We ran hybrid DFT (HSE06) on monoclinic FeCH$_{3}$PO$_{3}$·H$_{2}$O (P2$_{1}$) and found that its computed band gap energy E$_{g}$ of the free-standing monolayer is 3.80 eV.

We ran hybrid DFT (HSE06) on TeO3 (C2/m) and found that its computed band gap energy E$_{g}$ of the free-standing monolayer is 4.49 eV.

We ran hybrid DFT (HSE06) on trigonal Sn$_{2}$Bi$_{2}$Te$_{2}$S$_{3}$ (P$\bar{3}$m1) and found that its computed band gap energy E$_{g}$ of the free-standing monolayer is 0.76 eV.

We ran hybrid DFT (HSE06) on monoclinic C$_{8}$H$_{8}$CuN$_{4}$NaO$_{2}$Se$_{4}$ (P2$_{1}$/c) and found that its computed band gap energy E$_{g}$ of the free-standing monolayer is 1.52 eV.

We ran r2SCAN+rVV10 on monoclinic UTlOBr$_{4}$ (C2/m) and found that its computed band gap energy E$_{g}$ of the free-standing monolayer is 1.55 eV, its computed smallest direct gap of the isolated layer is 1.56 eV and its computed monolayer band gap with spin-orbit coupling is 1.28 eV.

We ran hybrid DFT (HSE06) on tetragonal ordered YOI$_{0.5}$Br$_{0.5}$ (P4mm) and found that its computed band gap energy E$_{g}$ of the free-standing monolayer is 4.55 eV.

We ran r2SCAN+rVV10 on trigonal BiPbO$_{2}$F (P3m1) and found that its computed band gap energy E$_{g}$ of the free-standing monolayer is 3.06 eV.

We ran hybrid DFT (HSE06) on CdPb2O2At2 (C2/m) and found that its computed band gap energy E$_{g}$ of the free-standing monolayer is 2.87 eV.